DFT results

* tetragonal SnTl2Ca (P4/mmm): AM05 volume per atom 27.3 Å^3/atom